* low-density amorphous structure of InGaZnO₄ at 5.24 grams per cubic centimetre, O atom (bonded to 2 In and 1 Ga; 3.05 Å from the defect) at an O vacancy (charge +2; the missing O was bonded to 2 In and 2 Zn; nearest metals Zn at 2.3 Å, In at 2.5 Å, Zn at 3.1 Å, Ga at 3.3 Å and In at 3.3 Å): HSE06 on r2SCAN geometries (remark: such values missed their lab check; a learned potential made the glass) quadrupole coupling C_Q of ¹⁷O 5.68 MHz